Simulation summary

Within r²SCAN with hybrid band edges, the 1L WS2–a-TiO2 interface (remark: a learned potential made the glass; this method failed its lab check) is found to have an electron tunneling barrier of 0.059 eV.
a Ni3Ge(111) (Pm-3m) contact to PbSe(111) (Fm-3m) was studied in r²SCAN+rVV10 with HSE06 band edges (remark: this method failed a lab check: a barrier's change between two metals on one substrate), where its Schottky barrier Φ_n equals -0.05 eV.
Within r²SCAN with HSE06 band edges, ErGa2 on β-Ga2O3(-201) (remark: this method failed its lab check; 4f levels left out) is found to have a Schottky barrier Φ_n of -0.40 eV and a Schottky barrier Φ_p of 4.59 eV.
Within r²SCAN with HSE06 band edges, AuCu3 on AlGaN2(0001) (remark: this method failed its lab check) is found to have a Schottky barrier Φ_n of 1.71 eV and a Schottky barrier Φ_p of 2.48 eV.
Within r²SCAN with HSE06 band edges, MnZn3 on 4H-SiC(0001) (remark: this method failed its lab check) is found to have a Schottky barrier Φ_n of 1.27 eV and a Schottky barrier Φ_p of 1.86 eV.
CoSi2 on Cd2SeTe(110) was studied in r²SCAN with HSE06 band edges (remark: this method failed a lab check: a barrier's change between two contacts on one III–V crystal; this method failed a lab check: a barrier's change between two nitrides or other such compounds on Si or Ge), where its Schottky barrier Φ_n equals 0.00 eV and its Schottky barrier Φ_p equals 1.10 eV.
Pnnm NiSb2(110) on C2/c Bi2Se3O10(100) was studied in r²SCAN+rVV10 with HSE06 band edges (remark: this method failed a lab check: a barrier's change between two metals on one substrate), where its Schottky barrier Φ_n equals 1.64 eV.
Fm-3m LaSb(100) on Fd-3m ZnAl2S4(100) was studied in r²SCAN+rVV10 with HSE06 band edges (remark: this method failed a lab check: a barrier's change between two metals on one substrate), where its Schottky barrier Φ_n equals 0.86 eV and its Schottky barrier Φ_p equals 2.56 eV.
Within r²SCAN+rVV10 with HSE06 band edges, a LaSb(100) (Fm-3m) contact to BiVO4(010) (Pbcn) (remark: this method failed a lab check: a barrier's change between two metals on one substrate) is found to have a Schottky barrier Φ_n of 0.18 eV.
Within r²SCAN with HSE06 band edges, AuSn on InGaP2(001) (remark: this method failed its lab check) is found to have a Schottky barrier Φ_n of 0.89 eV and a Schottky barrier Φ_p of 0.84 eV.
Within r²SCAN+rVV10 with HSE06 band edges, a Rh(111) contact to 1L PbI2 (remark: this method failed a lab check: a barrier's change between two contacts, against spectra) is found to have a Schottky barrier Φ_n of 0.05 eV.
Within r²SCAN+rVV10 with HSE06 band edges, Ti(0001) on orthorhombic perovskite-type LaScO3(010) is found to have a Schottky barrier Φ_n of 1.99 eV.
a TiTe2 contact to 1L BiOI was studied in r²SCAN+rVV10 with HSE06 band edges (remark: this method failed a lab check: a barrier's change between two contacts, against spectra), where its Schottky barrier Φ_n equals 0.118 eV.
a Mo5Si3(110) (I4/mcm) contact to Bi12GeO20(100) (I23) was studied in r²SCAN+rVV10 with HSE06 band edges (remark: this method failed a lab check: a barrier's change between two metals on one substrate), where its Schottky barrier Φ_n equals 0.75 eV.
MnSi on AlN(000-1) was studied in r²SCAN with HSE06 band edges (remark: this method failed its lab check), where its Schottky barrier Φ_n equals 2.02 eV and its Schottky barrier Φ_p equals 3.59 eV.
NiAl(110) on γ-LiAlO2-type LiAlO2(100) was studied in r²SCAN+rVV10 with HSE06 band edges, where its Schottky barrier Φ_n equals 2.90 eV.
a CuS(0001) (P63/mmc) contact to CdS(110) (F-43m) was studied in r²SCAN+rVV10 with HSE06 band edges (remark: this method failed a lab check: a barrier's change between two metals on one substrate), where its Schottky barrier Φ_n equals 0.82 eV and its Schottky barrier Φ_p equals 1.29 eV.
amorphous Ti0.9Mg0.1O1.9 on 4H-SiC was studied in r²SCAN with hybrid band edges (remark: a learned potential made the glass; this method failed a lab check: barrier for electrons), where its electron tunneling barrier equals -0.378 eV.
Within r²SCAN+rVV10 with HSE06 band edges, monolayer BiOBr on MoSi2(110) (remark: this method failed a lab check: a barrier's change between two contacts, against spectra) is found to have a Schottky barrier Φ_n of -0.679 eV.
Within r²SCAN with hybrid band edges, amorphous Sr0.9Hf0.1O1.1 on Si (remark: a learned potential made the glass; this method failed its lab check) is found to have an electron tunneling barrier of 1.198 eV.
Sb(0001) on LiTaO3(11−20) (lithium niobate structure) was studied in r²SCAN+rVV10 with HSE06 band edges, where its Schottky barrier Φ_n equals 2.21 eV.
a HfSiS contact to 1L BiOI was studied in r²SCAN+rVV10 with HSE06 band edges (remark: this method failed a lab check: a barrier's change between two contacts, against spectra), where its Schottky barrier Φ_n equals -0.106 eV.
Within r²SCAN+rVV10 with HSE06 band edges, a Ga(010) contact to 1L BiOCl (remark: this method failed a lab check: a barrier's change between two contacts, against spectra) is found to have a Schottky barrier Φ_n of -0.34 eV.
Within r²SCAN+rVV10 with HSE06 band edges, a MnSb(10-11) (P63/mmc) contact to BaH2(001) (Pnma) (remark: this method failed a lab check: a barrier's change between two metals on one substrate) is found to have a Schottky barrier Φ_n of 0.65 eV.
Y(0001) on rock salt-type KCl(001) was studied in r²SCAN+rVV10 with HSE06 band edges, where its Schottky barrier Φ_n equals 1.13 eV.
Within r²SCAN+rVV10 with HSE06 band edges, a NbAs(001) (I41md) contact to MgF2(100) (P42/mnm) (remark: this method failed a lab check: a barrier's change between two metals on one substrate) is found to have a Schottky barrier Φ_n of 2.55 eV.
Cmcm ZrSi2(001) on Pnma BiCuS2(100) was studied in r²SCAN+rVV10 with HSE06 band edges (remark: this method failed a lab check: a barrier's change between two metals on one substrate), where its Schottky barrier Φ_n equals 0.40 eV.
NbIr on 6H-SiC(0001) was studied in r²SCAN with HSE06 band edges (remark: this method failed its lab check), where its Schottky barrier Φ_n equals 0.91 eV and its Schottky barrier Φ_p equals 2.00 eV.